Simulation summary

With GGA-PBEsol, we obtain for the (010) surface of AuAg3 (space group C2/m) (4.3 Å film) a near-Fermi-level density of states (DOS, window half-width ≈ 0.2 eV) of 0.281 states/eV per atom.

With GGA-PBEsol, we obtain for the AgAl₇(11-20) surface (space group R-3m, #166) (film thickness 7.2 Å) a near-Fermi-level density of states (DOS, window half-width ≈ 0.2 eV) of 0.391 states/eV per atom.

With GGA-PBEsol, we obtain for the Co₂AgAl(11-20) surface (space group P-6m2, #187) (film thickness 8.0 Å) a near-Fermi-level density of states (DOS, window half-width ≈ 0.2 eV) of 1.085 states/eV per atom, an electron spin polarization in an energy window around EF of -60.96 % and a maximum local spin moment of 1.471 μB.

With optB88-vdW, we obtain for a slab cut parallel to the (110) plane of BaGa₂Al₄ (thickness: approx. 9 Å, indexing: ordered cell, substitution: Ge for outermost Ga) (remark: doubtful) a near-Fermi-level density of states (DOS, window half-width ≈ 0.2 eV) of 0.259 states/eV per atom.

Calculations on the MnNiN₂(110) surface (space group I-42d, #122) (film thickness 9.0 Å) with rev-vdW-DF2 yield a near-Fermi-level density of states (DOS, window half-width ≈ 0.2 eV) of 0.677 states/eV per atom.

Calculations on a slab cut parallel to the (001) plane of ThCo (approx. thickness 8 Å, Pt instead of the outermost Co) with r2SCAN+rVV10 yield a near-Fermi-level density of states (DOS, window half-width ≈ 0.2 eV) of 0.684 states/eV per atom.

With r²SCAN, we obtain for the YZrCu₂Ga₂(11-20) surface (space group P-6m2, #187) (film thickness 8.5 Å) a near-Fermi-level density of states (DOS, window half-width ≈ 0.2 eV) of 0.893 states/eV per atom.

With r²SCAN, we obtain for Co₂Pt₂Ni₃ (space group C2/m, #12) a near-Fermi-level density of states (DOS, window half-width ≈ 0.2 eV) of 0.802 states/eV per atom, an electron spin polarization in an energy window around EF of -66.54 %, a GH of 93.87 GPa, a Hill Young's modulus EH of 246.9 GPa, a maximum local spin moment of 2.086 μB and a ν_VRH of 0.315.

With LDA, we obtain for a 2D slab of CuBr₂ (space group C2/m, #12) (1 ML) a near-Fermi-level density of states (DOS, window half-width ≈ 0.2 eV) of 0.869 states/eV per atom.

With GGA-PBEsol, we obtain for TiWO₃ (space group C2/m, #12) a near-Fermi-level density of states (DOS, window half-width ≈ 0.2 eV) of 0.497 states/eV per atom, a GH of 85.87 GPa, a Hill Young's modulus EH of 228.3 GPa, a ν_VRH of 0.329, an aggregate compressional wave velocity VP of 6.147 km s⁻¹ and an isotropic aggregate VS of 3.101 km s⁻¹.

Calculations on the (110) surface of Y4NbN5 (space group I4) (5.3 Å film) with r2SCAN+SOC yield a near-Fermi-level density of states (DOS, window half-width ≈ 0.2 eV) of 0.364 states/eV per atom.

With HSE, we obtain for a (100) film of Mn3Ga2Al2 (about 8 Å thick (on the ordered crystal's own axes), with In for the outermost Al) a near-Fermi-level density of states (DOS, window half-width ≈ 0.2 eV) of 0.429 states/eV per atom, an electron spin polarization in an energy window around EF of -46.09 % and a maximum local spin moment of 3.824 μB.

With MS-PBEl, we obtain for the MnFeAs(110) surface (space group F-43m, #216) (film thickness 9.6 Å) (remark: doubtful) a near-Fermi-level density of states (DOS, window half-width ≈ 0.2 eV) of 0.567 states/eV per atom, an electron spin polarization in an energy window around EF of 84.98 % and a maximum local spin moment of 3.482 μB.

Calculations on the (110) surface of MgY2S3 (space group I4/mmm) (10.7 Å film) with r²SCAN yield a near-Fermi-level density of states (DOS, window half-width ≈ 0.2 eV) of 0.343 states/eV per atom.

Calculations on the Ti₂In₃(100) surface (space group P4/m, #83) (film thickness 10.1 Å) with LDA yield a near-Fermi-level density of states (DOS, window half-width ≈ 0.2 eV) of 0.944 states/eV per atom.

With r2SCAN+SOC, we obtain for the Ag₃Zn₄Al₄(100) surface (space group P-1, #2) (film thickness 4.7 Å) a near-Fermi-level density of states (DOS, window half-width ≈ 0.2 eV) of 0.341 states/eV per atom.

Calculations on the Ti₃Zn₂N(001) surface (space group P4₁32, #213) (film thickness 10.1 Å) with vdW-DF3-opt2 yield a near-Fermi-level density of states (DOS, window half-width ≈ 0.2 eV) of 1.077 states/eV per atom.

With GGA-PBEsol, we obtain for the (100) surface of LaNiCuAl2 (space group P4/nmm) (8.4 Å film) a near-Fermi-level density of states (DOS, window half-width ≈ 0.2 eV) of 0.705 states/eV per atom.

With HSE, we obtain for a slab cut parallel to the (110) plane of YScIrZn (≈10-Å-thick layer) a near-Fermi-level density of states (DOS, window half-width ≈ 0.2 eV) of 0.600 states/eV per atom.

Calculations on the (11-20) surface of Hf3N (space group P6322) (8.3 Å film) with HSE yield a near-Fermi-level density of states (DOS, window half-width ≈ 0.2 eV) of 0.673 states/eV per atom.

With GGA-PBEsol, we obtain for Hf₂Mo₂C₃ (space group C2/m, #12) a near-Fermi-level density of states (DOS, window half-width ≈ 0.2 eV) of 0.412 states/eV per atom, a GH of 136.8 GPa, a Hill Young's modulus EH of 342.0 GPa, a ν_VRH of 0.250, an aggregate compressional wave velocity VP of 6.074 km s⁻¹ and an isotropic aggregate VS of 3.506 km s⁻¹.

With HSEsol, we obtain for V₃AsN (space group Cmcm, #63) a near-Fermi-level density of states (DOS, window half-width ≈ 0.2 eV) of 0.477 states/eV per atom.

With HSEsol, we obtain for the (100) surface of Ta2Ge (space group Pnma) (10.2 Å film) a near-Fermi-level density of states (DOS, window half-width ≈ 0.2 eV) of 0.400 states/eV per atom.

With BLYP, we obtain for Zn₂Ga₂Al₃ (space group C2/m, #12) a near-Fermi-level density of states (DOS, window half-width ≈ 0.2 eV) of 0.368 states/eV per atom.